* GaInZnO$_{4}$ (R3m), substitutional Fe on the Zn site ($\mathrm{Fe_{Zn}}$), ordered model, charge +2, 4 unpaired electrons, no free-carrier scattering, 1e20 defects/cm³: HSE06 (partly with r2SCAN force constants) + T-matrix and Boltzmann transport (remark: the same calculation in r2SCAN missed its lab check on dopants that give free carriers; the defect's scattering is probably a little low; leaves out scattering by the defect's spin or reorientation; the real, disordered material conducts heat much less well) mean phonon-defect scattering rate from the force-constant change alone (0.5 THz) 0.033 ns⁻¹, mean phonon-defect scattering rate from the force-constant change alone (1 THz) 0.48 ns⁻¹, mean phonon-defect scattering rate from the force-constant change alone (1.5 THz) 2.8 ns⁻¹, mean phonon-defect scattering rate from the force-constant change alone (2 THz) 17 ns⁻¹, mean phonon-defect scattering rate from the force-constant change alone (3 THz) 61 ns⁻¹, mean phonon-defect scattering rate from the force-constant change alone (4 THz) 63 ns⁻¹
* 3C-SiC (F$\bar{4}$3m), substitutional Be on the Si site ($\mathrm{Be_{Si}}$), charge -2, no free-carrier scattering, 1e20 defects/cm³: r2SCAN + T-matrix and Boltzmann transport (remark: this method missed its lab check on dopants that give free carriers; the defect's scattering is probably a little low; the change in the bonds probably reaches beyond the atoms calculated) mean phonon-defect scattering rate from the force-constant change alone (2 THz) 0.024 ns⁻¹, mean phonon-defect scattering rate from the force-constant change alone (3 THz) 0.14 ns⁻¹, mean phonon-defect scattering rate from the force-constant change alone (4 THz) 0.56 ns⁻¹, mean phonon-defect scattering rate from the force-constant change alone (6 THz) 5.7 ns⁻¹, mean phonon-defect scattering rate from the force-constant change alone (8 THz) 63 ns⁻¹, mean phonon-defect scattering rate from the force-constant change alone (12 THz) 85 ns⁻¹